DFT results

Within r2SCAN+rVV10, Ti adatom at a close-packed Ni(100) step (remark: this method missed its lab check on metal adatoms) is found to have an adsorption energy at the base of the step, with respect to an isolated atom (negative means binding) of -5.764 eV.
Within RPBE//r2SCAN+rVV10, the reaction Cu* + Cl* + H2(g) → CuH* + HCl(g) at a top Cu atom (originally bonded to 3 Cl) on (110) CuCl (1.60 nm² surface cell) (remark: not checked against measurements; the whole slab distorted, so it may not be the real surface) is found to have a reaction energy for uptake of the ligand of 0.22 eV.